DFT results

PBEsol predicts that the band of the rock of CH3 bonded to N (mixed with the antisymmetric deformation of CH3 bonded to N; the highest in wavenumber of 3 such; 3 modes per cell) at the reacting site after the step Ge-O-H* + Hf(NMe2)4 → Ge-O-Hf(NMe2)3* + HNMe2 (earlier: GeCl4 binds at O-H and loses Cl as HCl, then H2O replaces the grafted group's Cl with OH, releasing HCl (three times)) on SiO<sub>2</sub>(101) (α-cristobalite, 4.9 single silanols/nm²) (simulation cell of 1.6 nm²) (remark: such values missed their lab check in r2SCAN+rVV10; the product may have lower forms) has an intensity-weighted average harmonic wavenumber of 1229 cm⁻¹.